{"compound": "Ag2Bi2SeSF4", "space_group": "Amm2, #38", "method": "PET-MAD-S 1.6 (machine-learned potential)", "remark": "doubtful: the cell and its end members may not have kept one structure", "formation energy referenced to the Cmcm phases of AgBiSF2 and AgBiSeF2 [meV/atom]": 0.995}